Calculated properties

Al2GaIn3As2Sb4 (Cm, no. 8) | MACE-MPA-0 (machine-learned potential) | shear modulus (Hill average) 22.76 GPa | Young's modulus (Hill average) 59.02 GPa | highest zone-centre vibration of the computed cell 310.4 cm⁻¹ | energy of mixing from Ga2AlAsSb2 and In2AlAsSb2 in the Cm structure -0.955 meV/atom | Poisson's ratio (Hill average) 0.296 | Vickers hardness (empirical estimate) 3.437 GPa